Q: What does HSE06 hybrid DFT give for Al₃B₂P₅ (I4̄m2) (in the Al₃B₂As₅ lattice)?
A: The conduction-band effective mass is 0.38 m_e.

Q: What does MS1 give for AlCsTe₂ (Immm)?
A: The conduction-band effective mass is 0.53 m_e.